Computed values

At the r²SCAN level, O impurity at the Sigma 11 (113) symmetric tilt boundary about [1-10] in fcc Ir (1 solute atom per 0.86 nm²) (remark: not checked against measurements) shows a segregation energy to the free surface, referenced to a substitutional solute in bulk Ir, most favourable site on either fracture surface (negative favours segregation) of -4.36 eV.
At the r²SCAN level, Co at the Ir/TiN coincidence phase boundary with (111) planes facing each other and Ti-terminated TiN (interfacial solute density of one atom per 1.02 nm², 16:13 surface cells in coincidence at 13.9°, TiN side strained by 0.8% and 0.8%) (remark: not checked against measurements; an idealized interface, with no sites tried inside the TiN; the conductor would break within itself first) shows a fracture-surface segregation energy of a solute in Ir, from a bulk substitutional site to the Ir fracture surface, negative if bound of -0.30 eV.